Calculations on bis(ethylcyclopentadienyl)ruthenium adsorbed on a full inhibitor layer of benzenethiol (bound by PhSH → C6H5S* + ½ H2; 1.9 per nm²) on pristine Ru(0001) (1.57 nm² cell) with transition-state theory on r²SCAN+rVV10 (remark: not checked against measurements; with estimated vibrations) yield an Arrhenius Ea for molecular desorption at 250 °C of 0.69 eV, a log10 A (s⁻¹), molecular desorption, 250 °C of 18.2, a log10 of the rate constant for non-dissociative desorption in s⁻¹ at 150 °C of 10.0, a log10 of the rate constant for non-dissociative desorption in s⁻¹ at 250 °C of 11.6 and a log10 of the rate constant for non-dissociative desorption in s⁻¹ at 350 °C of 12.6.
Calculations on the reaction O-H* + Hf(NMe2)4 → O-Hf(NMe2)3* + HNMe2 (Hf(NMe2)4 = tetrakis(dimethylamido)hafnium) at a full inhibitor layer of FC6H4NH2 (bound by FC6H4NH2 + OH* → C6H5NF* + H2O; 3.3 per nm²) on amorphous HfO2 with 6.7 OH per 100 Å² of surface (1.19 nm² cell, gas at 10 Pa) with transition-state theory on optB88-vdW//r²SCAN+rVV10 (remark: not checked against measurements; a surface atom is drawn up, over an unknown barrier; from a constrained structure, not a true saddle; one patch of a glass that a learned potential made; the inhibitors move aside, over an unknown barrier; with estimated vibrations) yield an Arrhenius Ea of the reaction from the adsorbed state at 250 °C of 1.20 eV, a log10 of the rate constant from the adsorbed state in s⁻¹ at 250 °C of -1.7, a log10(k_−1/s⁻¹) for the reverse step at 250 °C of 9.2 and a log10 of the reactive uptake coefficient at 250 °C of -11.0.
Calculations on the reaction Mo(CO)6 → Mo(CO)5* + CO* at a full inhibitor layer of benzotriazole (bound by benzotriazole → C6H4N3* + ½ H2; 5.0 per nm²), less one molecule per cell, on clean TiN (100) facet (1.78 nm² cell) with rev-vdW-DF2//r²SCAN+rVV10 (remark: not checked against measurements; a higher saddle may lie on the way) yield an apparent activation energy relative to the separated reactants of 3.52 eV, a ΔE‡ (from the adsorbed state) of 3.84 eV and a TS energy on the inhibited surface relative to that on the uninhibited surface, each at its best site of 4.10 eV.
Calculations on (diisopropylamino)silane adsorbed on a full inhibitor layer of butanethiol (bound by BuSH → C4H9S* + ½ H2; 6.1 per nm²), less one molecule per cell, on pristine W(110) (1.48 nm² cell, gas at 10 Pa) with transition-state theory on rev-vdW-DF2//r²SCAN+rVV10 (remark: not checked against measurements; the reference layer relaxed to a lower form; with estimated vibrations) yield a base-10 logarithm of the equilibrium fractional coverage of the intact adsorbate at 250 °C, without reactions of -10.0.
With transition-state theory on r²SCAN+rVV10, we obtain for the reaction O-[C3H9Si]* + TiI4 → O-TiI3* + [C3H9Si]I at a full inhibitor layer of (dimethylamino)trimethylsilane (bound by SiMe3(NMe2) + H* → SiC3H9* + C2H7N; 2.8 per nm²), less one molecule per cell, on amorphous SiO2 with 4.1 OH per 100 Å² of surface (1.45 nm² cell, gas at 10 Pa) (remark: not checked against measurements; one patch of a glass that a learned potential made; the slab has a lower form; with estimated vibrations) a log10(net TOF / s⁻¹) at 250 °C, without competing reactions of -16.6, a log10(net TOF / s⁻¹) at 400 °C, without competing reactions of -13.1 and a log10(net TOF / s⁻¹) at 550 °C, without competing reactions of -10.8.
Calculations on the reaction HfCl4 → HfCl4* (between the inhibitors) at a full inhibitor layer of p-toluidine (bound by toluidine → C7H8N* + ½ H2; 4.0 per nm²), less one molecule per cell, on bare Cu(111) (1.48 nm² cell, gas at 10 Pa) with transition-state theory on r²SCAN+rVV10 (remark: not checked against measurements; from a constrained structure, not a true saddle; the inhibitors move aside, over an unknown barrier; the top may be a constrained point on the way into the layer; with estimated vibrations) yield a log10(net TOF / s⁻¹) at 150 °C, without competing reactions of 0.5, a log10(net TOF / s⁻¹) at 250 °C, without competing reactions of 0.5 and a log10(net TOF / s⁻¹) at 350 °C, without competing reactions of 0.5.